Simulation summary

Ga monomer on Al(100) by r2SCAN+rVV10 -> distance to the nearest Al atom (at the easiest hop's saddle) 2.68 Å, height above the clean surface's outermost atom (at the easiest hop's saddle) 2.19 Å, magnitude of its Hirshfeld spin moment (at the easiest hop's saddle) 0.00 μB